ordered Sc₀.₆₂₅Ga₀.₃₇₅N (Pmmm) / DFT-HSE06 / volume: 11 Å3/atom
Hg₂PbMgS₄ (I-42m) / TASK / electron effective mass m*: 0.36 m0